Calculated properties

Within HSE06 on r2SCAN geometries, an O atom (bonded to 3 In and 1 Zn at 2.03 to 2.28 Å) in amorphous In-Ga-Zn oxide (In:Ga:Zn = 10:1:1) (defect-free, quenched sample 5) (remark: such values missed their lab check; a learned potential made the glass) is found to have a quadrupole coupling C_Q of ¹⁷O of -3.19 MHz.
An O atom (bonded to 2 In, 1 Ga and 1 Zn; 3.99 Å from the defect) at interstitial H (charge -1; as H on metal; nearest metals In at 1.8 Å, In at 2.0 Å, Ga at 3.2 Å, Zn at 3.3 Å and Ga at 3.5 Å) in a-InGaZnO (In:Ga:Zn = 3:1:1) was studied in LAK on r2SCAN geometries (remark: such values missed their lab check; a learned potential made the glass; usually not the lowest form at this charge), where its quadrupole coupling C_Q of ¹⁷O equals 2.32 MHz.
An O atom (bonded to 2 In and 1 Ga at 1.80 to 2.16 Å) in In-Ga-O in the amorphous phase (In:Ga at. ratio 1:2) (defect-free, quenched sample 4) was studied in HSE06 on r2SCAN geometries (remark: such values missed their lab check; a learned potential made the glass), where its quadrupole coupling C_Q of ¹⁷O equals 4.53 MHz.
Within r²SCAN, an O atom (bonded to 1 Ga and 3 Zn; 2.77 Å from the defect) at an O vacancy (charge 0; the missing O was bonded to 5 Zn; nearest metals Zn at 1.9 Å, Zn at 2.0 Å, Zn at 2.1 Å, Zn at 2.4 Å and Zn at 2.6 Å) in Ga-Zn-O in the amorphous phase (Ga:Zn at. ratio 1:5) (remark: such values missed their lab check; a learned potential made the glass) is found to have a quadrupole coupling C_Q of ¹⁷O of -3.41 MHz and a field-gradient asymmetry η of 0.29.
An O atom (bonded to 4 Ga; 3.84 Å from the defect) at interstitial H (charge -1; as a hydroxyl; nearest metals Zn at 2.3 Å, Ga at 2.3 Å, Ga at 2.4 Å, Ga at 2.7 Å and Ga at 3.0 Å) in Ga-Zn-O in the amorphous phase (Ga:Zn at. ratio 5:1) was studied in LAK on r2SCAN geometries (remark: such values missed their lab check; a learned potential made the glass; metals trap two of the electrons; includes a lasting rearrangement of the glass), where its quadrupole coupling C_Q of ¹⁷O equals 2.02 MHz.
An O atom (bonded to 2 In and 2 Zn at 1.93 to 2.21 Å) in a-InGaZnO (In:Ga:Zn = 5:1:6) (defect-free, quenched sample 5) was studied in r²SCAN (remark: such values missed their lab check; a learned potential made the glass), where its quadrupole coupling C_Q of ¹⁷O equals 1.39 MHz and its field-gradient asymmetry η equals 0.25.
An O atom (bonded to 2 In and 1 Ga; to 2 In and 2 Ga without the defect; 2.38 Å from the defect) at an O vacancy holding one H (charge +1; as H on metal; the missing O was bonded to 3 Ga; nearest metals Ga at 2.0 Å, Ga at 2.1 Å, Ga at 2.2 Å, In at 3.5 Å and In at 3.7 Å) in In-Ga-O in the amorphous phase (In:Ga at. ratio 1:5) was studied in LAK on r2SCAN geometries (remark: such values missed their lab check; a learned potential made the glass), where its quadrupole coupling C_Q of ¹⁷O equals -5.27 MHz.
An O atom (bonded to 1 In, 1 Ga and 2 Zn; to 1 In, 1 Ga and 1 Zn without the defect; 3.03 Å from the defect) at interstitial H (charge +1; as a hydroxyl; nearest metals Zn at 2.3 Å, Ga at 2.4 Å, In at 2.6 Å, Ga at 3.0 Å and In at 3.0 Å) in amorphous In-Ga-Zn oxide (In:Ga:Zn = 3:2:1) was studied in HSE06 on r2SCAN geometries (remark: such values missed their lab check; a learned potential made the glass; the sign means little, as η is near 1), where its quadrupole coupling C_Q of ¹⁷O equals -2.71 MHz.
An O atom (bonded to 1 Ga and 3 Zn at 1.88 to 2.04 Å) in Ga-Zn-O in the amorphous phase (Ga:Zn at. ratio 1:2) (defect-free, quenched sample 4) was studied in HSE06 on r2SCAN geometries (remark: such values missed their lab check; a learned potential made the glass), where its quadrupole coupling C_Q of ¹⁷O equals -3.55 MHz.
An O atom (bonded to 4 In; 2.93 Å from the defect) at interstitial H (charge -1; as H on metal; nearest metals In at 1.8 Å, In at 1.9 Å, In at 2.9 Å, In at 3.0 Å and Ga at 3.7 Å) in In-Ga-O in the amorphous phase (In:Ga at. ratio 2:1) was studied in r²SCAN (remark: such values missed their lab check; a learned potential made the glass; usually not the lowest form at this charge; the sign means little, as η is near 1), where its quadrupole coupling C_Q of ¹⁷O equals -1.67 MHz and its field-gradient asymmetry η equals 0.94.
An O atom (bonded to 4 In; 3.74 Å from the defect) at an O vacancy with one H 3.4 Å away (charge -1; as H on metal; the missing O was bonded to 1 In, 1 Ga and 2 Zn; the metals nearest to the vacant site are In at 1.4 Å, In at 2.1 Å, In at 2.1 Å, Zn at 3.0 Å and Ga at 3.4 Å) in a-InGaZnO (In:Ga:Zn = 4:2:3) was studied in LAK on r2SCAN geometries (remark: such values missed their lab check; a learned potential made the glass; metals trap two of the electrons, and in HSE06 such forms are almost never as stable as charge +1), where its quadrupole coupling C_Q of ¹⁷O equals 1.71 MHz.
Within LAK on r2SCAN geometries, an O atom (bonded to 1 In and 3 Zn; 2.99 Å from the defect) at interstitial H (charge -1; as H on metal; nearest metals Zn at 1.6 Å, In at 1.9 Å, Ga at 3.4 Å, Zn at 3.5 Å and Zn at 3.5 Å) in a-InGaZnO (In:Ga:Zn = 2:1:2) (remark: such values missed their lab check; a learned potential made the glass; usually not the lowest form at this charge; the sign means little, as η is near 1) is found to have a quadrupole coupling C_Q of ¹⁷O of -1.46 MHz.
Within r²SCAN, an O atom (bonded to 2 Ga and 1 Zn at 1.82 to 1.94 Å) (the higher in coupling of 2 such) in Ga-Zn-O in the amorphous phase (Ga:Zn at. ratio 1:1) (defect-free, quenched sample 7) (remark: such values missed their lab check; a learned potential made the glass) is found to have a quadrupole coupling C_Q of ¹⁷O of 5.78 MHz and a field-gradient asymmetry η of 0.04.
An O atom (bonded to 3 In and 1 Zn; 3.22 Å from the defect) at an O vacancy holding one H (charge -1; as H on metal; the missing O was bonded to 4 In; nearest metals In at 2.0 Å, In at 2.2 Å, In at 2.3 Å, In at 2.4 Å and Zn at 3.3 Å) in amorphous In-Zn oxide (In:Zn = 5:1) was studied in LAK on r2SCAN geometries (remark: such values missed their lab check; a learned potential made the glass; it may ionize in a larger cell; metals trap two of the electrons, and in HSE06 such forms are almost never as stable as charge +1), where its quadrupole coupling C_Q of ¹⁷O equals 2.92 MHz.
Within r²SCAN, an O atom (bonded to 4 Ga; 2.67 Å from the defect) at an O vacancy holding one H (charge +1; as H on metal; the missing O was bonded to 1 In, 2 Ga and 1 Zn; nearest metals Ga at 2.0 Å, Zn at 2.1 Å, In at 2.3 Å, Ga at 2.4 Å and Ga at 3.4 Å) in a-InGaZnO (In:Ga:Zn = 2:3:1) (remark: such values missed their lab check; a learned potential made the glass; includes a lasting rearrangement of the glass) is found to have a quadrupole coupling C_Q of ¹⁷O of 4.78 MHz and a field-gradient asymmetry η of 0.48.
Within r²SCAN, an O atom (bonded to 2 Ga and 2 Zn at 1.83 to 2.22 Å) in Ga-Zn-O in the amorphous phase (Ga:Zn at. ratio 2:1) (defect-free, quenched sample 3) (remark: such values missed their lab check; a learned potential made the glass; the sign means little, as η is near 1) is found to have a quadrupole coupling C_Q of ¹⁷O of 2.71 MHz and a field-gradient asymmetry η of 1.
Within r²SCAN, an O atom (bonded to 4 In; 3.04 Å from the defect) at an O vacancy holding one H (charge +1; as H on metal; the missing O was bonded to 4 In; nearest metals In at 2.1 Å, In at 2.1 Å, In at 2.4 Å, In at 2.5 Å and In at 3.5 Å) in glassy In2O3 (remark: such values missed their lab check; a learned potential made the glass) is found to have a quadrupole coupling C_Q of ¹⁷O of 1.31 MHz and a field-gradient asymmetry η of 0.83.
Within LAK on r2SCAN geometries, an O atom (bonded to 3 In and 1 Ga; 2.83 Å from the defect) at an O vacancy holding two H (charge 0; as two H on metals; the missing O was bonded to 1 In and 2 Zn; nearest metals Zn at 2.0 Å, In at 2.0 Å, Zn at 2.3 Å, In at 3.2 Å and Ga at 3.5 Å) in amorphous In-Ga-Zn oxide (In:Ga:Zn = 3:1:2) (remark: such values missed their lab check; a learned potential made the glass) is found to have a quadrupole coupling C_Q of ¹⁷O of 2.80 MHz.
Within LAK on r2SCAN geometries, an O atom (bonded to 1 In, 1 Ga and 2 Zn; 3.44 Å from the defect) at interstitial H (charge +1; as a hydroxyl; nearest metals Zn at 2.5 Å, Zn at 2.5 Å, In at 2.7 Å, In at 2.7 Å and In at 2.7 Å) in a-InGaZnO (In:Ga:Zn = 1:1:2) (remark: such values missed their lab check; a learned potential made the glass; includes a lasting rearrangement of the glass) is found to have a quadrupole coupling C_Q of ¹⁷O of 3.47 MHz.
An O atom (neighbours In at 2.05 Å (which has 5 O), In at 2.08 Å (5 O), In at 2.13 Å (6 O); 2.53 Å from the defect) at an O vacancy with one H 2.7 Å away (charge -1; as H on metal; the missing O was bonded to 1 Ga and 2 Zn; the metals nearest to the vacant site are Ga at 1.4 Å, Zn at 1.8 Å, Ga at 2.9 Å, Zn at 3.4 Å and Ga at 3.7 Å) in amorphous InGaZnO4 of low density (5.53 g/cm³) was studied in r²SCAN (remark: such values missed their lab check; a learned potential made the glass; metals trap two of the electrons, and in HSE06 such forms are almost never as stable as charge +1), where its quadrupole coupling C_Q of ¹⁷O equals 5.53 MHz and its field-gradient asymmetry η equals 0.33.
An O atom (bonded to 2 In and 1 Ga; 3.02 Å from the defect) at an O vacancy holding two H (charge 0; as two H on metals; the missing O was bonded to 3 In and 1 Zn; nearest metals In at 2.2 Å, Zn at 2.2 Å, In at 2.3 Å, In at 2.5 Å and Ga at 3.2 Å) in a-InGaZnO (In:Ga:Zn = 4:1:1) was studied in HSE06 on r2SCAN geometries (remark: such values missed their lab check; a learned potential made the glass), where its quadrupole coupling C_Q of ¹⁷O equals 4.65 MHz.
An O atom (bonded to 4 Zn; 3.43 Å from the defect) at an O vacancy (charge 0; the missing O was bonded to 4 Zn; nearest metals Zn at 1.7 Å, Zn at 1.8 Å, Zn at 1.9 Å, Zn at 2.1 Å and Zn at 3.2 Å) in amorphous In-Zn oxide (In:Zn = 1:5) was studied in HSE06 on r2SCAN geometries (remark: such values missed their lab check; a learned potential made the glass; it may ionize in a larger cell; the sign means little, as η is near 1), where its quadrupole coupling C_Q of ¹⁷O equals -1.62 MHz.
Within HSE06 on r2SCAN geometries, an O atom (bonded to 2 In and 1 Ga; 3.63 Å from the defect) at an O vacancy (charge +2; the missing O was bonded to 3 In and 1 Ga; nearest metals Ga at 2.0 Å, In at 2.3 Å, In at 2.7 Å, In at 2.8 Å and In at 3.1 Å) in amorphous In-Ga oxide (In:Ga = 3:1) (remark: such values missed their lab check; a learned potential made the glass) is found to have a quadrupole coupling C_Q of ¹⁷O of 5.42 MHz.
An O atom (bonded to 1 In and 2 Zn at 1.97 to 2.11 Å) in amorphous In-Zn oxide (In:Zn = 1:1) (defect-free, quenched sample 7) was studied in HSE06 on r2SCAN geometries (remark: such values missed their lab check; a learned potential made the glass; the sign means little, as η is near 1), where its quadrupole coupling C_Q of ¹⁷O equals 3.68 MHz.
An O atom (bonded to 2 In and 1 Ga; 3.73 Å from the defect) at an O vacancy holding two H (charge 0; as two H on metals; the missing O was bonded to 3 Ga; nearest metals Ga at 1.6 Å, Ga at 2.1 Å, Ga at 2.4 Å, In at 3.3 Å and Ga at 3.4 Å) in In-Ga-O in the amorphous phase (In:Ga at. ratio 1:1) was studied in LAK on r2SCAN geometries (remark: such values missed their lab check; a learned potential made the glass; includes a lasting rearrangement of the glass), where its quadrupole coupling C_Q of ¹⁷O equals 4.37 MHz.
An O atom (bonded to 4 Zn; 3.44 Å from the defect) at an O vacancy (charge +2; the missing O was bonded to 1 In and 3 Zn; nearest metals Zn at 2.4 Å, In at 2.4 Å, Zn at 2.5 Å, Zn at 2.7 Å and Zn at 2.9 Å) in amorphous In-Zn oxide (In:Zn = 1:3) was studied in HSE06 on r2SCAN geometries (remark: such values missed their lab check; a learned potential made the glass), where its quadrupole coupling C_Q of ¹⁷O equals -2.21 MHz.
Within r²SCAN, an O atom (bonded to 2 Ga and 2 Zn at 1.93 to 2.15 Å) in a-InGaZnO (In:Ga:Zn = 1:4:1) (defect-free, quenched sample 5) (remark: such values missed their lab check; a learned potential made the glass) is found to have a quadrupole coupling C_Q of ¹⁷O of -2.01 MHz and a field-gradient asymmetry η of 0.32.
Within LAK on r2SCAN geometries, an O atom (bonded to 3 Ga; 2.48 Å from the defect) at an O vacancy holding one H (charge +1; as H on metal; the missing O was bonded to 3 Ga; nearest metals Ga at 1.9 Å, Ga at 2.1 Å, Ga at 2.1 Å, Ga at 3.0 Å and Ga at 3.2 Å) in glassy Ga2O3 (remark: such values missed their lab check; a learned potential made the glass) is found to have a quadrupole coupling C_Q of ¹⁷O of 4.22 MHz.
An O atom (bonded to 3 In and 1 Zn; 3.52 Å from the defect) at two interstitial H from a split H2 (charge 0; as one H on metal and a hydroxyl; the metals nearest to either H are Zn at 1.7 Å, Zn at 2.0 Å, In at 2.5 Å, In at 2.6 Å and In at 2.6 Å) in a-InGaZnO (In:Ga:Zn = 5:1:3) was studied in r²SCAN (remark: such values missed their lab check; a learned potential made the glass; the sign means little, as η is near 1), where its quadrupole coupling C_Q of ¹⁷O equals 1.54 MHz and its field-gradient asymmetry η equals 0.96.
Within r²SCAN, an O atom (bonded to 1 In and 3 Ga at 2.03 to 2.15 Å) in a-InGaZnO (In:Ga:Zn = 1:2:1) (defect-free, quenched sample 7) (remark: such values missed their lab check; a learned potential made the glass) is found to have a quadrupole coupling C_Q of ¹⁷O of 2.38 MHz and a field-gradient asymmetry η of 0.42.
An O atom (bonded to 3 In and 1 Zn; 3.20 Å from the defect) at an O vacancy holding two H (charge 0; as two H on metals; the missing O was bonded to 4 In; nearest metals In at 1.7 Å, In at 2.4 Å, In at 2.4 Å, In at 2.8 Å and Zn at 3.7 Å) in amorphous In-Zn oxide (In:Zn = 2:1) was studied in LAK on r2SCAN geometries (remark: such values missed their lab check; a learned potential made the glass; includes a lasting rearrangement of the glass), where its quadrupole coupling C_Q of ¹⁷O equals 1.54 MHz.
Within r²SCAN, an O atom (bonded to 2 In and 1 Zn; 2.75 Å from the defect) at interstitial H (charge -1; as H on metal; nearest metals In at 1.9 Å, In at 2.5 Å, In at 2.5 Å, Zn at 2.5 Å and Ga at 2.7 Å) in a-InGaZnO (In:Ga:Zn = 2:1:3) (remark: such values missed their lab check; a learned potential made the glass; usually not the lowest form at this charge) is found to have a quadrupole coupling C_Q of ¹⁷O of 3.98 MHz and a field-gradient asymmetry η of 0.66.